Computed values

the gas-phase reaction Pb(OMe)2 → PbH(OMe) + HCHO was studied in CCSD(T)//ωB97M-V (remark: not checked against measurements; the saddle lies below the separated products), where its activation enthalpy at 298 K (one step) equals 126.9 kJ/mol. Within r2SCAN, bulk SiGe (F-43m) in which N substitutes for 6.25% of the Si (N_N = 1.5×10²¹ cm⁻³) (ordered alloy supercell, periodic charge-neutral doping, pristine r2SCAN lattice constants, SOC not included) (remark: not checked against measurements) is found to have a shift of the valence band edge on doping (aligned at the host's cores) of -0.107 eV, a spectral weight kept by the valence band edge of 88 % and a share of the valence band edge on N of 3.7 %. the gas-phase DI process e⁻ + RuI<sub>2</sub>(CO)<sub>3</sub> → 2e⁻ + RuI<sub>2</sub>(CO)<sub>2</sub>⁺ + CO was studied in PBE0-D3(BJ)//ωB97X-D3(BJ) (remark: not checked against measurements), where its thermochemical threshold energy at 0 K equals 9.73 eV. a Pca2_1 Hf<sub>0.5</sub>Zr<sub>0.5</sub>O<sub>2</sub> (110) slab in vacuum (8 cation layers) (spontaneous polarization along c, Hf/Zr/Hf/Zr plane sequence, bare slab) was studied in one-shot HSE06 on r²SCAN+rVV10 orbitals and geometries (remark: not checked against measurements; the k-mesh can miss a band edge), where its ionisation energy (mean of both faces) equals 6.59 eV, its electron affinity (mean of both faces) equals 1.37 eV and its theoretical band gap (counting any surface states) equals 5.2 eV. Mo incorporated on the Si sublattice in 3C-SiC (1×10^20 uncharged defects per cm³, each with 2 unpaired electrons) was studied in PBEsol (partly with r²SCAN force constants) + T-matrix and Boltzmann transport (remark: the same calculation in r2SCAN missed its lab check; leaves out scattering by the defect's spin or reorientation; may not be converged in the phonon mesh; from a small supercell, whose images affect the defect strongly), where its lattice thermal conductivity at 300 K (with only the defect's mass change) equals 213 W/(m K) and its lattice thermal conductivity at 300 K (with only the defect's force-constant change) equals 279 W/(m K). A Zn atom (with a share of the trapped electrons; neighbours O at 1.94, 2.00 and 2.36 Å; nearest metal Ga at 2.42 Å; 1.54 Å from the defect) at an O vacancy (charge 0; the missing O was bonded to 1 Ga and 3 Zn; nearest metals Ga at 1.5 Å, Zn at 1.5 Å, Zn at 2.6 Å, Zn at 2.7 Å and Ga at 3.6 Å) in amorphous form of InGaZnO<sub>4</sub> was studied in LAK on r²SCAN geometries (remark: such values missed their lab check; a learned potential made the glass), where its quadrupole coupling C_Q of ⁶⁷Zn equals 26.9 MHz and its field-gradient asymmetry η equals 0.47. The interstitial N-N pair in tetragonal CuAl<sub>2</sub> (I4/mcm) (θ-phase supercell with 96 lattice sites, N–N distance 2.69 Å, 2 shared host neighbours, 4 Al around each N) was studied in r2SCAN, where its change in the relaxation volume on pairing equals 0.8 Å³, its largest displacement of a host atom equals 0.19 Å and its shortest N-Al distance equals 1.85 Å. Within r²SCAN+rVV10, cluster of 6 Mg atoms on W(110) (minimum-energy configuration found, non-reacted with the surface) (remark: this method missed its lab check; a larger cell may hold a lower, longer shape) is found to have a binding energy per atom against isolated adatoms (positive if bound) of 0.09 eV, an energy to detach one atom as an isolated adatom of 0.17 eV, an energy per atom relative to the bulk metal of -0.70 eV, a binding energy per atom against free atoms (positive if bound) of 2.52 eV, an energy to split into adsorbed clusters of 4 and 2 atoms of 0.32 eV and an energy to split into adsorbed clusters of 3 and 3 atoms of 0.29 eV. Within ωB97M-V/SMD//B3LYP-D4, the first intermediate in the aqueous cleavage of the Si-F bond of Si(OH)F2-F by acid hydrolysis with H3O⁺ (3 further explicit waters, etchant at 1 mol/L, associative path; at this point: adduct) is found to have a Si-F Wiberg bond order (bond to the leaving group) of 0.57, an intrinsic atomic orbital charge on the central Si of 2.06 e and an intrinsic atomic orbital charge on the leaving F of -0.62 e. Within RPBE on r²SCAN geometries, amorphous Zr<sub>61</sub>Ni<sub>39</sub> with one Zr atom replaced by Au (mean of the per-site values) (remark: not checked against measurements; a learned potential made the glass; only 2 sites gave a value) is found to have a substitution energy (against bulk Au and bulk Zr) of -0.26 eV. Within scalar-relativistic PBE0, the As + Ag system (two neutral atoms in free space) (collision: head-on, energy: CM frame, electronic state: lowest found) (remark: not checked against measurements) is found to have a distance of closest approach (at 1 eV) of 1.895 Å, a distance of closest approach (at 3 eV) of 1.787 Å, a distance of closest approach (at 10 eV) of 1.594 Å, a distance of closest approach (at 30 eV) of 1.372 Å, a distance of closest approach (at 100 eV) of 1.117 Å and a distance of closest approach (at 300 eV) of 0.887 Å. the reaction Ti(CH3)Cl* → Ti(CH3)* + Cl* on N/Ti-terminated TiN(100) was studied in r²SCAN+rVV10//rev-vdW-DF2 (remark: this method puts whole depositions too far uphill), where its reaction energy (each species adsorbed separately) equals 1.52 eV. The reaction Si-CH3 + H2O → Si-OH + CH4 of one molecule with one Si-CH3 bond in OSG network (SiCOH) of composition Si<sub>22</sub>C<sub>22</sub>O<sub>33</sub>H<sub>66</sub> with as many CH3 groups as silicon atoms (for one representative 1.84 Å Si–C bond, attacked Si coordinated by 3 O and 1 C, leaving C by 3 H and 1 Si, at 111°, 111° and 111° to the breaking bond) was studied in rev-vdW-DF2 on r²SCAN+rVV10 geometries (remark: barely checked against measurements; the glass is a bond-switching model; probably about 0.2 eV too low, to judge by coupled cluster on molecules), where its transition-state energy (relative to the free gas and the empty glass) equals 1.74 eV and its activation barrier (from the molecule's lowest state beside the bond) equals 2.27 eV. Within RPBE ΔSCF on r²SCAN+rVV10 geometries, a C atom (bonded to H and 2 C, and to 3 Ru of the surface; one of 2 alike) of intact adsorbed MgCp2 on adsorbate-free Ru(0001) (at a coverage of 0.99/nm²) (remark: not checked against measurements; partly dissociated, with a bond stretched by over 18%) is found to have a core-level C 1s binding-energy shift (relative to C bonded to H, 2 C and Mg in gaseous MgCp2, after adding the adsorbate-free surface's work function) of -0.10 eV. Within r²SCAN-D4//PBE0-D3(BJ), the gas-phase reaction Mo(EtCp)(CO)2(NO) + NH3 → Mo(NH2)(CO)2(NO) + EtCpH (remark: not checked against measurements; the saddle lies below the separated products; the barrier from the reactants' complex may be much higher) is found to have an activation enthalpy at 298 K (one step, from separated reactants) of 146.1 kJ/mol. Within CCSD(T)//ωB97X-D3(BJ), the gas-phase dissociative ionization e⁻ + ZnCl → Zn + Cl⁺ + 2 e⁻ (remark: not checked against measurements) is found to have a thermochemical threshold energy at 0 K of 15.01 eV. Within HSE06, Si dangling bond (Ge, O, Si back bonds) near the interface in HfO<sub>2</sub>/SiO<sub>2</sub>/Si<sub>0.75</sub>Ge<sub>0.25</sub>(001) strained to match Si (0.6 Å into the Si0.75Ge0.25 from interface 1, the upper (001) face of Si0.75Ge0.25 against SiO2, total charge 0, reaction: Si-H + H′2 → Si-H′ + HH′) (remark: one path at one site in one model; an end point may not be fully relaxed; more than one step, with one saddle converged; this method missed its lab check) is found to have an energy of the transition state relative to the neutral passivated site alone and H2 in the gas of 2.40 eV. Within ωB97M-V//ωB97X-D3(BJ), the gas-phase dissociation MoI4 → MoI3 + I (remark: not checked against measurements) is found to have a bond dissociation energy at 0 K of 2.02 eV. Within B2GP-PLYP-D3(BJ)//ωB97X-D3(BJ), the gas-phase ion-pair formation e⁻ + MeNO2 → CH2NO2⁺ (rearranged) + H⁻ + e⁻ (parent molecule: nitromethane) (remark: not checked against measurements) is found to have a thermochemical threshold energy at 0 K of 13.00 eV. a single adsorbed copper atom on a pseudomorphic copper double layer supported on Ir(111) was studied in RPBE (remark: the same calculation in r2SCAN+rVV10 missed its lab check on metal adatoms; the added element's arrangement is assumed), where its adsorption energy from the free atom (negative if bound) equals -2.326 eV. Within r²SCAN on r²SCAN+rVV10 geometries, the reaction Ti-O + H2O → Ti-OH + H-O of one molecule with one Ti-O bond in amorphous SrTiO3 (at one 1.87 Å bond picked as typical, with the attacked Ti bonded to 4 O, and the leaving O to 2 Ti and 2 Sr at angles of 89°, 91° and 136° to the bond) (remark: the same calculation in r2SCAN+rVV10 missed its lab check on reaction energies; a learned potential made the glass; other bonds change too; the search is unsure in glasses with a metal) is found to have a reaction energy (from the free gas and the empty glass, negative if favourable) of -0.11 eV. the gas-phase dissociative ionization e⁻ + Bi(NMe2) → Bi + NMe2⁺ + 2 e⁻ was studied in CCSD(T)//ωB97X-D3(BJ) (remark: not checked against measurements; a ground state's spin is unsure; the ion is taken intact, though it has a lower isomer), where its thermochemical threshold energy at 0 K equals 10.40 eV. the reaction of Si(OH)(NH<sub>2</sub>)(SiH<sub>3</sub>)<sub>2</sub> with H<sub>2</sub>O in water to give Si(OH)<sub>2</sub>(NH<sub>2</sub>)(SiH<sub>3</sub>) and SiH<sub>4</sub> (1 mol dm⁻³ in pure water, undissociated forms, no explicit solvent) was studied in PBE0-D3(BJ)/SMD//B3LYP-D4 (remark: checked against only a few measurements), where its Gibbs energy of reaction at 25 °C equals -100.2 kJ/mol. CH<sub>4</sub> adsorbed on Si-CH<sub>3</sub>-terminated a-SiO<sub>2</sub> (4.1 Si-CH<sub>3</sub> nm⁻²) (non-dissociative adsorption, θ = 0.69 nm⁻²) was studied in r²SCAN+rVV10 (remark: not checked against measurements; one small patch, and a learned potential made the glass), where its adsorption energy (negative if bound) equals -0.20 eV. gaseous HfCpCl2 (name: dichloro(cyclopentadienyl)hafnium) was studied in r²SCAN-D4//ωB97X-D3(BJ) (remark: not checked against measurements), where its vertical ionization energy equals 6.92 eV, its adiabatic ionization energy equals 6.81 eV and its vertical electron affinity equals 0.53 eV. Within ωB97M-V//ωB97X-D3(BJ) (ωB97X-V for some structures), gas-phase NH<sub>3</sub> activation by NiCl<sub>2</sub> through oxidative addition to yield NiH(NH<sub>2</sub>)Cl<sub>2</sub> (remark: this method missed its lab check on transition metals' reaction enthalpies; spin-contaminated; a species has a lower, rearranged form) is found to have a reaction enthalpy at 298 K of 213.6 kJ/mol, a Gibbs energy of reaction at 100 °C and 1 bar of 261.7 kJ/mol, a Gibbs energy of reaction at 200 °C and 1 bar of 273.9 kJ/mol, a Gibbs energy of reaction at 300 °C and 1 bar of 285.6 kJ/mol and a Gibbs energy of reaction at 400 °C and 1 bar of 297.0 kJ/mol. Within PBEsol on r²SCAN geometries, amorphous TaN with one Ta atom replaced by Ag (mean of the per-site values) (remark: not checked against measurements; a learned potential made the glass) is found to have a substitution energy (against bulk Ag and bulk Ta) of 3.25 eV. Within r²SCAN+rVV10//rev-vdW-DF2, the reaction Si2* → 2 Si* on Co/Si-terminated CoSi(100) (remark: the same calculation in rev-vdW-DF2 missed its lab check; the saddle has no imaginary mode on a rigid slab; the slab's lower magnetic state isn't used) is found to have an activation barrier from the adsorbed reactant of 0.35 eV. polar orthorhombic (Pca21) ZrO2 with uncompensated vacancies on 3.12% of the O sites ((001) film at 0% biaxial strain, Zr32O62 cell) was studied in r²SCAN+rVV10, where its effective coordination number of Zr equals 6.5, its mean bond length of Zr equals 2.144 Å, its effective coordination number of O equals 3.4 and its mean bond length of O equals 2.143 Å. the Σ59 (553)[1-10] symmetric tilt grain boundary in CsCl-type IrAl was studied in PBEsol (remark: not checked against measurements), where its grain boundary energy equals 1.402 J/m². One impact of a neutral 66 eV Ar atom on graphite(0001) surface (incident along the normal, on a line that passes 0.70 Å from C at the top and 0.72 Å from C at the top, slab at 0 K, at the moment of the greatest force on the projectile) was studied in r2SCAN (remark: not checked against measurements; one trajectory, not a mean), where its potential energy (relative to the slab at rest and the projectile far away) equals 26.71 eV. Within HSE06, Li on Al's site in α-Al2O3 (R-3c) is found to have a highest stable charge of 1 e and a lowest stable charge of -2 e.